Simulation summary

crystal  space group  theory  spin polarisation of the current, negative for the minority spin [%]
LaIrSi  P213  r²SCAN  0.0
Zr5BeIn3  P63/mcm  r²SCAN  0.0
2H-CoBaO3  -  r²SCAN  -100
Fe2CoNiSe8  P21/c  r2SCAN+rVV10  0.0
PtRhYSi  Cmcm  r²SCAN  0.0
PbSm3N  Pm-3m  r²SCAN  0.0
NiTa3Se  P4/nmm  r2SCAN+rVV10  0.0
IrLaSi3  I4mm  r²SCAN  0.0